{"compound": "Si3N4 on the polar faces of Al0.25Ga0.75N", "system": "N atom (bonded to 1 H at 1.03 Å, 2 Si at 1.90 to 1.91 Å and 1 Ga at 2.12 Å; 4.0 Å from the defect's centre; 1.4 Å into the amorphous Si3N4 from the interface at the metal face (0001) of Al0.25Ga0.75N) at a Ga dangling bond (backed by three N) (charge +1; 1.1 Å into the Al0.25Ga0.75N from the interface at the metal face (0001) of Al0.25Ga0.75N) in a stack", "method": "HSE06", "remark": "one small model of the interface", "intrinsic-atomic-orbital (IAO) charge of N (ground state) [e]": -0.85}
{"compound": "Al2SiO5/GaN(0001) interface", "system": "N atom (bonded to 1 Si at 1.70 Å and 3 Ga at 2.02 to 2.08 Å; bonded to the added Si; 1.5 Å into the GaN from the interface at the Ga face (0001) of GaN) at a Ga dangling bond (backed by three N) with Si in place of the Ga (charge +2; 1.4 Å into the GaN from the interface at the Ga face (0001) of GaN) in a stack", "method": "HSE06", "remark": "one small model of the interface", "intrinsic-atomic-orbital (IAO) charge of N (ground state) [e]": -0.92}
{"compound": "Si(001)–Si2N2O interface", "system": "N atom (bonded to 2 Si at 1.66 to 1.69 Å with an angle of 138°; 3.5 Å from the defect's centre; 0.3 Å into the Si from the interface) at an N vacancy (charge -1; 3.2 Å into the amorphous Si2N2O from the interface) in a stack", "method": "HSE06", "remark": "one small model of the interface", "intrinsic-atomic-orbital (IAO) charge of N (ground state) [e]": -1.12}
{"compound": "SiO2/GaN(1-100) interface", "system": "N atom (bonded to 4 Ga at 1.95 to 1.97 Å; 3.2 Å from the defect's centre; 3.5 Å into the GaN from the interface) at an N vacancy (charge 0; spin moment 1 μB; 4.4 Å into the GaN from the interface) in a stack", "method": "HSE06", "remark": "one small model of the interface", "intrinsic-atomic-orbital (IAO) charge of N (ground state) [e]": -0.85}
{"compound": "Al2O3/GaN(0001) interface", "system": "N atom (bonded to 3 Ga at 1.84 to 1.85 Å; 2.1 Å from the defect's centre; 6.2 Å into the GaN from the interface at the N face (000-1) of GaN) at a Ga vacancy (charge -3; 6.1 Å into the GaN from the interface at the Ga face (0001) of GaN) in a stack", "method": "HSE06", "remark": "one small model of the interface; the glass has partly ordered", "intrinsic-atomic-orbital (IAO) charge of N (ground state) [e]": -0.92}
{"compound": "Si(111)–Si3N4 interface", "system": "N atom (bonded to 1 H at 1.01 Å and 2 Si at 1.69 to 1.73 Å; 3.2 Å from the defect's centre; 5.0 Å into the amorphous Si3N4 from the other interface) at an N vacancy (charge 0; spin moment 1 μB; 4.2 Å into the amorphous Si3N4 from the interface) in a stack", "method": "HSE06", "remark": "one small model of the interface; atoms move off their sites", "intrinsic-atomic-orbital (IAO) charge of N (ground state) [e]": -1.02}
{"compound": "all-amorphous Al2O3-on-InGaZnO4 stack", "system": "added N atom (bonded to 3 Al at 1.85 to 1.86 Å; 1.4 Å into the amorphous Al2O3 from the interface) at an O vacancy with added N (charge 0; spin moment 1 μB; 1.4 Å into the amorphous Al2O3 from the interface) in a stack", "method": "HSE06", "remark": "one small model of the interface", "intrinsic-atomic-orbital (IAO) charge of N (ground state) [e]": -0.77}